Calculated properties

According to revPBE, YScGaN3 (space group P3m1) has a hole effective mass mh* harmonically averaged over directions of 0.611 mₑ.
According to SCAN, Ni2InSn (space group Fm-3m) (+1% (001) biaxial strain) has a DOS near EF (about ±0.2 eV) of 0.325 states/eV per atom and a ⟨vF⟩ of 8.087 10⁵ m/s.
At the RPBE level, a two-dimensional crystal of Y2Sb4Te9 shows an EA of 3.87 eV.
According to PBEsol+D3, InGaTe2 (space group P-6m2) (+0.8% biaxial strain in the (0001) plane) has an E_strained − E_unstrained of 1.005 meV/atom and a mean in-plane normal stress in the tension-positive convention of 0.619 GPa.